When a surface Ni atom (bonded to 4 Si, and to Ti of the adsorbate; 0.1 Å below the adsorbate-free surface's top heavy atom) beside intact adsorbed Ti(OMe)4 on pristine NiSi(010) in the Pnma setting with b as the smallest lattice parameter (θ = 0.89 nm⁻²) is calculated with r2SCAN ΔSCF on r2SCAN+rVV10 geometries (remark: its lab check passed, but had no case like this; the thin slab distorts; the surface is metastable, as it has a lower form; partly dissociated, with a bond stretched by over 18%), the core-level Ni 2p3/2 binding-energy shift (relative to the substrate's own line) is -0.25 eV, the initial-state part of the Ni 2p3/2 shift (relative to the substrate's own line) is -0.28 eV and the final-state (screening) part of the Ni 2p3/2 shift (relative to the substrate's own line) is 0.03 eV.